[r2SCAN meta-GGA] (102) melilite-type MnBa2Ge2O7 surface: surface energy = 0.9 J m-2